We ran DFT-PBEsol on tetragonal Sc<sub>4</sub>CNO<sub>2</sub> [I4/mmm] and found that its lowest Γ-point phonon frequency excluding acoustic modes (imaginary reported as negative) is 259.8 1/cm, its basal-plane resistivity due to electron-phonon scattering at 300 K is 15.12 μΩ·cm, its c-axis ρ<sub>e</sub>-ph at 300 K is 14.08 μΩ·cm, its λ is 0.264 and its mean free path of electrons at 300 K is 12.96 nm.
When tetragonal InZrHf [P4/nmm] (-3.6% biaxial strain in the (110) plane, other dimensions held) is calculated with DFT-PBEsol, the lowest Γ-point phonon frequency excluding acoustic modes (imaginary reported as negative) is 70.55 1/cm.
When triclinic PdSe<sub>2</sub>Br<sub>2</sub>Cl<sub>4</sub> [P-1] (at 2 GPa) is calculated with HSE06+D3 (remark: doubtful: it relaxed to a cell whose proportions differ from the given one's by over 8%), the lowest Γ-point phonon frequency excluding acoustic modes (imaginary reported as negative) is 41.92 1/cm.
When orthorhombic AgRbCsSb [Ama2] (+3% biaxial strain in the (001) plane, other dimensions held) is calculated with DFT-r2SCAN, the lowest Γ-point phonon frequency excluding acoustic modes (imaginary reported as negative) is 29.25 1/cm, the direction-averaged optical dielectric constant is 5.932 and the n<sub>avg</sub> (long-wavelength limit, mean over directions) is 2.436.
We ran DFT-PBEsol on Zr4AuInN2 [P-6m2] and found that its lowest Γ-point phonon frequency excluding acoustic modes (imaginary reported as negative) is 57.42 1/cm, its basal-plane resistivity due to electron-phonon scattering at 300 K is 42.17 μΩ·cm, its c-axis ρ<sub>e</sub>-ph at 300 K is 102.7 μΩ·cm, its λ is 0.538 and its mean free path of electrons at 300 K is 3.982 nm.
We ran PET-OMat-S (machine-learned potential) on tetragonal GaInAsP [P-4m2] and found that its lowest Γ-point phonon frequency excluding acoustic modes (imaginary reported as negative) is 51.25 1/cm.
We ran DFT-PBEsol on KNa2Au3P2 [R-3m] (+1.5% shear strain between [1-100] and [0001]) and found that its lowest Γ-point phonon frequency excluding acoustic modes (imaginary reported as negative) is 34.99 1/cm.
When rhombohedral elemental antimony [R-3m] (-1.5% biaxial strain in the (10-10) plane) is calculated with DFT-r2SCAN, the lowest Γ-point phonon frequency excluding acoustic modes (imaginary reported as negative) is 97.73 1/cm.
When trigonal SnIn<sub>2</sub>Rh<sub>2</sub> [P-3m1] is calculated with DFT-r2SCAN, the lowest Γ-point phonon frequency excluding acoustic modes (imaginary reported as negative) is 110.4 1/cm.
We ran DFT-r2SCAN on Cd2SnPbAs4 [I-42m] (remark: metallic, and in good metals electrons carry most of the heat; the lattice part leaves out scattering by electrons, so may be too high) and found that its lowest Γ-point phonon frequency excluding acoustic modes (imaginary reported as negative) is 40.44 1/cm, its mean phonon thermal conductivity κ<sub>ph</sub> at a temperature of 300 K is 8.370 W/(m·K), its κ<sub>L</sub> perpendicular to c at 300 K is 8.838 W/(m·K), its c-axis κ<sub>lat</sub> at 300 K is 7.433 W/(m·K) and its isotropic average of the lattice thermal conductivity tensor at 300 K in the absence of isotopic disorder is 8.497 W/(m·K).
We ran DFT-r2SCAN on tetragonal SnCaSe<sub>2</sub> [P4/mmm] and found that its lowest Γ-point phonon frequency excluding acoustic modes (imaginary reported as negative) is -29.81 1/cm.
When tetragonal GaLiBe<sub>2</sub>Se<sub>4</sub> [I-42m] is calculated with DFT-PBEsol, the lowest Γ-point phonon frequency excluding acoustic modes (imaginary reported as negative) is 98.28 1/cm, the direction-averaged optical dielectric constant is 6.346, the n<sub>avg</sub> (long-wavelength limit, mean over directions) is 2.519 and the Δn (n<sub>e</sub> − n<sub>o</sub>) is 0.056.
When ZrSeS4 [P2/m] is calculated with HSE06+D3(BJ), the lowest Γ-point phonon frequency excluding acoustic modes (imaginary reported as negative) is -151.6 1/cm.
We ran DFT-HSE06 on tetragonal ZrSc<sub>2</sub>CdO [P4/mmm] and found that its lowest Γ-point phonon frequency excluding acoustic modes (imaginary reported as negative) is 132.5 1/cm.
We ran DFT-r2SCAN on CsCu3S2 [C2/m] (on the lattice of TlCu3S2) and found that its lowest Γ-point phonon frequency excluding acoustic modes (imaginary reported as negative) is 22.53 1/cm.
We ran DFT-r2SCAN on CuAu-type copper indium disulfide (+1.5% biaxial strain in the (110) plane) and found that its lowest Γ-point phonon frequency excluding acoustic modes (imaginary reported as negative) is 65.83 1/cm.
We ran DFT-PBEsol on orthorhombic Sn<sub>3</sub>SeTe<sub>2</sub> [Immm] and found that its lowest Γ-point phonon frequency excluding acoustic modes (imaginary reported as negative) is -51.22 1/cm.
We ran DFT (LDA) on cubic Al<sub>2</sub>Mg<sub>6</sub>N [Fm-3m] and found that its lowest Γ-point phonon frequency excluding acoustic modes (imaginary reported as negative) is 113.3 1/cm.
When rhombohedral GaBiSe<sub>3</sub> [R3m] is calculated with r²SCAN+D3(BJ), the lowest Γ-point phonon frequency excluding acoustic modes (imaginary reported as negative) is 21.94 1/cm.
We ran DFT-PBEsol on tetragonal V<sub>2</sub>TaTiGe<sub>2</sub> [P4mm] and found that its lowest Γ-point phonon frequency excluding acoustic modes (imaginary reported as negative) is 94.56 1/cm, its basal-plane resistivity due to electron-phonon scattering at 300 K is 19.99 μΩ·cm, its c-axis ρ<sub>e</sub>-ph at 300 K is 39.98 μΩ·cm, its λ is 0.319 and its mean free path of electrons at 300 K is 6.929 nm.
When MoPt2-type Pt<sub>2</sub>V (-1.5% biaxial strain in the (010) plane) is calculated with PET-OMAD-S (machine-learned potential), the lowest Γ-point phonon frequency excluding acoustic modes (imaginary reported as negative) is 110.5 1/cm.
We ran PET-OMat-S (machine-learned potential) on orthorhombic AgPdSrBa [Amm2] (+1% biaxial strain in the (001) plane) and found that its lowest Γ-point phonon frequency excluding acoustic modes (imaginary reported as negative) is 59.98 1/cm.
When monoclinic CuMg<sub>3</sub>S<sub>3</sub>Se [Cm] is calculated with DFT-r2SCAN, the lowest Γ-point phonon frequency excluding acoustic modes (imaginary reported as negative) is 65.84 1/cm.
When tetragonal yttrium dicarbide (+2% uniaxial strain along [110]) is calculated with HISS, the lowest Γ-point phonon frequency excluding acoustic modes (imaginary reported as negative) is 301.1 1/cm.